{"formula": "anatase TiO2 (I41/amd) doped with Ge on 3.12% of the Ti sites (9.1×10²⁰ cm⁻³)", "case": "neutral dopants in a periodic supercell, undoped r2SCAN lattice parameters, without SOC", "xc": "r2SCAN", "remark": "the same calculation in HSE06 missed its lab check", "theoretical change in the band gap on doping (between the host-like band edges) [eV]": 0.038}
{"formula": "Si3Ge (P-4m2) with N on 2.08% of the Ge sites (2.5×10²⁰ cm⁻³)", "case": "ordered alloy, periodic array of neutral dopants, at the undoped r2SCAN lattice, site symmetry m, no spin-orbit coupling", "xc": "TASK on r2SCAN geometries", "remark": "not checked against measurements; another form is close in energy, and other methods may prefer it; other states lie between the host-like edges", "theoretical change in the band gap on doping (between the host-like band edges) [eV]": -0.006}
{"formula": "wz-CdSe (P6_3mc) with Al substituting on 6.25% of the Cd sites, 1.1×10²¹ cm⁻³", "case": "neutral dopants in a periodic supercell, lattice constants fixed at the undoped r2SCAN+rVV10 values, without SOC", "xc": "TASK on r2SCAN geometries", "remark": "the same calculation in HSE06 missed its lab check", "theoretical change in the band gap on doping (between the host-like band edges) [eV]": -0.120}
{"formula": "bulk GaAs (F-43m) in which 1.56% of the gallium sites are occupied by thallium (impurity density 3.4×10²⁰ cm⁻³)", "case": "periodic array of neutral dopants, at the undoped r2SCAN lattice, no spin-orbit coupling", "xc": "LAK on r2SCAN geometries", "remark": "the same calculation in HSE06 missed its lab check", "theoretical change in the band gap on doping (between the host-like band edges) [eV]": -0.029}